Calculated properties

NbMoTe$_4$, nanosheet, -0.5% in-plane biaxial strain by r2SCAN meta-GGA -> DOS within ~0.2 eV of E$_F$ 0.290 states/eV per atom
Ag$_3$In$_3$SnSb (space group No. 25), uniaxial [010] strain of +2.4% by DFT (PBEsol) -> DOS within ~0.2 eV of E$_F$ 0.378 states/eV per atom, stress along the uniaxial loading direction (positive for tension) 1.511 GPa
NbRh (space group No. 51), uniaxial [010] strain of +2% by DFT (PBEsol) -> DOS within ~0.2 eV of E$_F$ 1.054 states/eV per atom, mean Fermi velocity ⟨v$_F$⟩ 3.886 10⁵ m/s, strain energy per atom 4.909 meV/atom, stress along the uniaxial loading direction (positive for tension) 4.914 GPa
NiPd (space group R-3m) by DFT (PBE) -> DOS within ~0.2 eV of E$_F$ 1.542 states/eV per atom, mean Fermi velocity ⟨v$_F$⟩ 2.974 10⁵ m/s, maximum local spin moment 0.836 μB
Mo$_3$IrCuAl$_3$ (space group No. 156) by DFT (PBEsol) -> DOS within ~0.2 eV of E$_F$ 0.541 states/eV per atom
NbHfTe$_4$ (space group No. 187) by rev-vdW-DF2 -> DOS within ~0.2 eV of E$_F$ 0.698 states/eV per atom
Sr$_2$RuNbO$_6$ (space group No. 12), ε$_{biax}$ = -1.6% in the (001) plane by RPBE -> DOS within ~0.2 eV of E$_F$ 0.326 states/eV per atom, spin polarization near the Fermi level -81.97 %, maximum local spin moment 0.717 μB
ZrW$_4$N$_5$ (space group No. 87), at the lattice parameters of ZrTi$_4$N$_5$ by r2SCAN meta-GGA (remark: doubtful) -> DOS within ~0.2 eV of E$_F$ 0.325 states/eV per atom
CoNi$_2$Cu (space group No. 99), ε$_{biax}$ = -2% in the (001) plane by DFT-LDA -> DOS within ~0.2 eV of E$_F$ 1.161 states/eV per atom, mean Fermi velocity ⟨v$_F$⟩ 2.507 10⁵ m/s, spin polarization near the Fermi level -61.32 %, maximum local spin moment 1.622 μB
Ba$_2$MnHgS$_4$ (space group No. 123) by r2SCAN meta-GGA -> DOS within ~0.2 eV of E$_F$ 0.211 states/eV per atom, spin polarization near the Fermi level -70.30 %, maximum local spin moment 3.936 μB
NbSSe (space group R3m), +1.6% biaxial strain in the (0001) plane by r2SCAN meta-GGA -> DOS within ~0.2 eV of E$_F$ 0.913 states/eV per atom, mean Fermi velocity ⟨v$_F$⟩ 2.224 10⁵ m/s
TiNbN$_2$ (space group No. 123), sheared by +4.5% between the [110] and [001] axes by DFT (PBE) -> DOS within ~0.2 eV of E$_F$ 0.464 states/eV per atom, mean Fermi velocity ⟨v$_F$⟩ 7.573 10⁵ m/s
Ta2Te (space group P-3m1) by DFT-LDA -> DOS within ~0.2 eV of E$_F$ 0.829 states/eV per atom
LiZnAuSn (space group F-43m), on the lattice of LiScAuSn by r2SCAN+SOC -> DOS within ~0.2 eV of E$_F$ 0.242 states/eV per atom, mean Fermi velocity ⟨v$_F$⟩ 10.32 10⁵ m/s
TaO2 (space group P42/mnm), on the lattice of HfO2 by DFT (PBEsol) -> DOS within ~0.2 eV of E$_F$ 0.680 states/eV per atom
CaPd$_2$As$_2$ (space group No. 139), ε$_{biax}$ = -3% in the (001) plane by DFT (PBEsol) -> DOS within ~0.2 eV of E$_F$ 0.413 states/eV per atom, mean in-plane stress σ$_∥$ (positive = tensile) -3.526 GPa
Ni4MnFe3 (space group I4/mmm) by WC -> DOS within ~0.2 eV of E$_F$ 0.969 states/eV per atom, spin polarization near the Fermi level -22.36 %, maximum local spin moment 2.887 μB
TaTiSi2 (space group R-3m), -1% biaxial strain in the (0001) plane by DFT (PBEsol) -> DOS within ~0.2 eV of E$_F$ 0.587 states/eV per atom, mean Fermi velocity ⟨v$_F$⟩ 4.096 10⁵ m/s, strain energy per atom 0.825 meV/atom, mean in-plane stress σ$_∥$ (positive = tensile) -0.855 GPa
Ag3Sb (space group Pmmn) by PBE+D3(BJ) -> DOS within ~0.2 eV of E$_F$ 0.214 states/eV per atom
Co$_4$HfZrSi$_4$ (space group No. 65) by DFT (PBEsol) -> DOS within ~0.2 eV of E$_F$ 0.543 states/eV per atom
NiFe (space group No. 166) by DFT (PBEsol) -> DOS within ~0.2 eV of E$_F$ 0.894 states/eV per atom, mean Fermi velocity ⟨v$_F$⟩ 3.536 10⁵ m/s, spin polarization near the Fermi level -48.02 %, maximum local spin moment 2.431 μB [lab value: Fe0.5Ni0.5 (alloy, Fm-3m): ordered moment 2.6 μB (for Fe, neutron diffraction and magnetometry)]
1T-PtSe$_2$ (space group No. 164) by rev-vdW-DF2 -> DOS within ~0.2 eV of E$_F$ 0.211 states/eV per atom
PtNi$_3$Ge$_4$ (space group No. 6) by PW91 -> DOS within ~0.2 eV of E$_F$ 0.330 states/eV per atom
AgCuZn$_2$ (space group No. 123), uniaxial [110] strain of +3% by DFT (PBE) -> DOS within ~0.2 eV of E$_F$ 0.254 states/eV per atom, mean Fermi velocity ⟨v$_F$⟩ 12.53 10⁵ m/s, strain energy per atom 2.366 meV/atom, stress along the uniaxial loading direction (positive for tension) 1.727 GPa